DFT results

According to PBEsol+SOC, SnNiRhPrSb (P4/nmm) has a density of states within about 0.2 eV of the Fermi level of 2.161 states/eV per atom, a largest spin moment on one atom of 1.933 μB and a largest orbital moment on one atom, in size of 1.808 μB.

According to HISS, InAg4Ba2Si3 (P-4m2) has a density of states within about 0.2 eV of the Fermi level of 0.408 states/eV per atom.

According to HISS, Mg4Y3Sr (P4/mmm) (constrained to the SrCa3Mg4 lattice) has a density of states within about 0.2 eV of the Fermi level of 0.816 states/eV per atom.

At the PBEsol level, In2Cu2Rh4BC (I4/mmm) shows a density of states within about 0.2 eV of the Fermi level of 0.333 states/eV per atom.

According to HSE06, Nb3MoAs6 (Cm) (at 12 GPa) has a density of states within about 0.2 eV of the Fermi level of 0.238 states/eV per atom.

According to r2SCAN, Pd5Ru (C2/m) (+0.8% strain applied along the [100] axis) has a density of states within about 0.2 eV of the Fermi level of 1.549 states/eV per atom, an energy relative to the unstrained cell of 0.606 meV/atom and a uniaxial stress, positive in tension of 1.619 GPa.

According to OFR2, AlGaTl3Sb5 (Imm2) (+1.6% biaxial strain parallel to (010)) has a density of states within about 0.2 eV of the Fermi level of 0.071 states/eV per atom.

At the HSE12s level, V2CrMn3 (R-3m) (on the lattice of Mo2CrMn3) shows a density of states within about 0.2 eV of the Fermi level of 0.568 states/eV per atom.